## pseudomorphic Rh on bare c-TaN(100)
r²SCAN+rVV10 results
remark: this method missed its lab check on wetting; depends on the slab's thickness, as the crystal is unstable; includes a change of the substrate itself; a soft, vacancy-free slab, unlike the real crystal
formation energy per atom of monolayer 2 relative to the unstrained bulk metal: 0.56 eV